First-principles data

| Formula | Symmetry | System | Functional | Strain energy per atom [meV atom⁻¹] | Tension-positive uniaxial stress [GPa] |
|---|---|---|---|---|---|
| Al$_{10}$NbW | P312 | -2% uniaxial strain along [0001] | PBEsol | 4.698 | -4.725 |